Calculated properties

1. amorphous Ga-Zn-O with Ga:Zn = 2:1, Ga atom (bonded to 4 O; 3.53 Å from the defect) at an O vacancy holding one H (charge -1; as H on metal; the missing O was bonded to 3 Ga; nearest metals Ga at 1.5 Å, Ga at 2.0 Å, Zn at 2.7 Å, Ga at 2.8 Å and Zn at 3.4 Å): HSE06 on r2SCAN geometries (remark: such values missed their lab check; a learned potential made the glass; metals trap two of the electrons) C_Q(⁷¹Ga) 23.1 MHz